Calculated properties

bare Pt(111), C atom (in C6H18N3Si; bonded to 3 H and N; C-N 1.45 Å) of reacted SiH(NMe2)3 (split into C6H18N3Si (on Pt) and H (on Pt)), coverage 0.94 per nm²; r2SCAN+rVV10 (remark: other products may be lower); minimum bond distance r_min(C–H): 1.09 Å; maximum bond distance r_max(C–H): 1.10 Å; z coordinate relative to the highest non-hydrogen atom of the slab without adsorbate: 3.6 Å
F-covered Si(100)-p(2×1) with all dimers doubly occupied (one F per dimer Si), C atom (bonded to 3 H and N; C-N 1.44 Å; one of 6 alike) of intact adsorbed Zr(NMe2)4, surface coverage 0.85 nm⁻²; r2SCAN+rVV10 (remark: at best metastable, as a reacted form is lower); minimum bond distance r_min(C–H): 1.09 Å; maximum bond distance r_max(C–H): 1.10 Å; z coordinate relative to the highest non-hydrogen atom of the slab without adsorbate: 4.3 Å